First-principles data

Compound	Symmetry	System	Method	Result
GaPO2S2	P1	-	r²SCAN	hole effective mass mh* harmonically averaged over directions 1.233 m_0
LaYGaAl	#38	-	MACE-MPA-0 (machine-learned potential)	heat of formation -0.51 eV/atom
K3Cd2Cl7	#139	at the lattice parameters of Rb3Cd2Cl7	HSE06	calculated band gap 3.82 eV
Pd3Al	#139	-	LDA	heat of formation -0.63 eV/atom